DFT results

compound, space group, experimental value, functional, result
Ni4N, Pm-3m, "a = 3.72 Å (cubic, Fe4N type)", r2SCAN, mass per unit volume 8.216 g cm⁻³; mean nearest-neighbour distance 1.998 Å; cell parameter a 3.691 Å; average Ni-site bond length (first coordination sphere) 2.355 Å
La2PdCuGe2, P-6m2, -, r2SCAN, mass per unit volume 7.234 g cm⁻³; mean nearest-neighbour distance 2.747 Å; cell parameter a 4.313 Å; c 8.452 Å; average distance from the Pd site to its 3 nearest neighbors 2.490 Å
rhombohedral Ta2W3, R-3m, -, r2SCAN, mass per unit volume 18.31 g cm⁻³; mean nearest-neighbour distance 2.767 Å; cell parameter a 4.543 Å; c 13.90 Å; average distance from the Ta site to its 8 nearest neighbors 2.785 Å
cubic ZrZnCoAl, F-43m, -, r2SCAN, mass per unit volume 6.846 g cm⁻³; mean nearest-neighbour distance 2.673 Å; cell parameter a 6.174 Å; average distance from the Zn site to its 8 nearest neighbors 2.673 Å